Computed values

Ra2Pb(AsO4)2 [R-3m] was studied in HSE06 with spin-orbit coupling, where its Eg,dir − Eg (HSE06+SOC) equals 0.15 eV and its HSE06 band gap reduction due to spin-orbit coupling equals 0.48 eV.